- cubic Pd(110)/trigonal SrMg$_{2}$As$_{2}$(0001): r2SCAN+rVV10 shortest distance across the interface 2.46 Å, interface dipole 1.46 eV
- Ba$_{3}$Ag on top of a-HfO$_{2}$: r2SCAN meta-GGA (remark: a learned potential made the glass; this method failed a lab check: effective work function on HfO₂) effective metal work function 3.26 eV
- tetragonal BaWO$_{4}$(101)/monoclinic HfZrO$_{4}$(001) [ferroelectric hafnia (100)] heterostructure: r2SCAN+rVV10 with HSE06 band edges VBM of BaWO$_{4}$ relative to HfZrO$_{4}$ -0.375 eV, CBM of BaWO$_{4}$ relative to HfZrO$_{4}$ 0.121 eV
- cubic GeTe(110)/orthorhombic ScAlN$_{2}$(110) [wurtzite (10-10)] heterostructure, fit 2: r2SCAN+rVV10 with HSE06 band edges VBM of GeTe relative to ScAlN$_{2}$ 2.66 eV, CBM of GeTe relative to ScAlN$_{2}$ -1.27 eV
- film of Na2PtO2 (001) on LaCrO3 (100): r2SCAN+rVV10 work of separation per unit area 1.13 J m-2, shortest distance across the interface 2.13 Å, interface dipole -2.23 eV
- cubic Nb(110)/cubic NbFeSb(110): r2SCAN+rVV10 (remark: this method failed a lab check: work of separation) work of separation per unit area 3.90 J m-2
- rhombohedral Ni$_{3}$Se$_{2}$(10$\bar{1}$1) contact to hexagonal BaAgSb(0001), fit 2: r2SCAN+rVV10 with HSE06 band edges (remark: this method failed a lab check: a barrier's change between two metals on one substrate) n-type barrier height 0.813 eV, p-type barrier height -0.458 eV
- cubic BN(100)/tetragonal BaSe$_{3}$(001): r2SCAN+rVV10 work of separation per unit area 0.686 J m-2, shortest distance across the interface 1.95 Å, interface dipole -0.676 eV
- trigonal PtS$_{2}$(0001)/rhombohedral MgPdF$_{6}$(0001) heterostructure: r2SCAN+rVV10 with HSE06 band edges VBM of PtS$_{2}$ relative to MgPdF$_{6}$ 3.33 eV, CBM of PtS$_{2}$ relative to MgPdF$_{6}$ 0.294 eV
- orthorhombic TiSi(110) contact to tetragonal AgAlTe$_{2}$(110): r2SCAN+rVV10 with HSE06 band edges (remark: this method failed a lab check: a barrier's change between two metals on one substrate) n-type barrier height 1.03 eV, p-type barrier height 0.930 eV
- BiCuOTe (space group P4/nmm, tetragonal), (102) slab: r2SCAN+rVV10 work function φ 4.06 eV
- cubic Ac(100)/tetragonal Cu$_{2}$CdGeTe$_{4}$(001): r2SCAN+rVV10 (remark: this method failed a lab check: work of separation) work of separation per unit area 2.66 J m-2